Computed values

Q: What does DFT-r2SCAN give for Zr<sub>3</sub>Ti<sub>2</sub>Al<sub>3</sub> in No. 193?
A: The average QTAIM charge of Zr is 0.89 e, the average QTAIM charge of Ti is 0.83 e and the average QTAIM charge of Al is -1.45 e.